First-principles data

Compound, Symmetry, Case, Functional, Remark, Calculated largest energy gap near the Fermi level [eV], Calculated gap between the highest occupied and lowest unoccupied levels [eV]
LiTl₂FeF₆, #225, "neutral missing iron atom (VFe), 40-atom cell", r2SCAN+rVV10, doubtful: the cell isn't fully relaxed, 0.568, 0.568
half-Heusler ZrIrAs, #216, -, r2SCAN meta-GGA, -, 0.662, 0.662